vanadium on Mo's site beside O on Se's site in free-standing monolayer 2H-MoSe2 / rev-vdW-DF2 (remark: a lower bound, as the guest's own compounds aren't counted; not checked against measurements) / formation energy when neutral (Mo-rich, with V from bcc V and O from O2 gas) -2.54 eV / formation energy when neutral (Se-rich, with V from bcc V and O from O2 gas) -3.46 eV
Nb adatom on free-standing monolayer 2H-MoS2 / r2SCAN+rVV10 (remark: the same atoms are lower as another defect; not checked against measurements) / formation energy when neutral (from bcc Nb) 4.09 eV
CH-for-Se substitution in a free-standing octahedral (1T) SnSe2 monolayer / rev-vdW-DF2 (remark: not checked against measurements) / formation energy when neutral (from graphite, H2 gas and solid Se) 2.98 eV
Ni adatom (on Se face) on free-standing Janus 2H-WSSe monolayer / rev-vdW-DF2 (remark: not checked against measurements) / formation energy when neutral (from fcc Ni) 2.19 eV
Sn_W + H adatom pair in a suspended 2H-WS2 monolayer / r2SCAN+rVV10 (remark: the same atoms are lower as another defect; not checked against measurements) / formation energy when neutral (from α-Sn, H2 gas and bcc W) 5.52 eV
S-substitutional Al in freestanding ML 1T-HfS2 / rev-vdW-DF2 (remark: depends on the cell's size; not checked against measurements) / formation energy when neutral (from fcc Al and α-S) 4.18 eV
C on N's site beside a vacancy of N in free-standing monolayer h-BN / HSE06 (remark: a lower bound, as the guest's own compounds aren't counted; not checked against measurements) / formation energy when neutral (B-rich, with C from graphite) 4.75 eV / formation energy when neutral (N-rich, with C from graphite) 10.09 eV
an adatom of K on free-standing monolayer 1T-HfSe2 / r2SCAN+rVV10 (remark: depends on the cell's size; not checked against measurements) / formation energy when neutral (from bcc K) -1.83 eV